First-principles data

free pair of neutral fluorine and scandium atoms, energy: CM frame, scattering: classical, potential: repulsive part, state: lowest found / scalar-relativistic PBE0 (remark: not checked against measurements) / momentum-transfer cross section at 100 eV: 2.18 Å² / momentum-transfer cross section at 300 eV: 1.27 Å² / momentum-transfer cross section at 1000 eV: 0.612 Å² / momentum-transfer cross section at 3000 eV: 0.249 Å²
free pair of neutral aluminum and antimony atoms, energy: CM frame, scattering: classical, potential: repulsive part, state: lowest found / scalar-relativistic Hartree-Fock (remark: not checked against measurements; the basis may hold a barely bound electron too tightly) / momentum-transfer cross section at 3000 eV: 0.567 Å²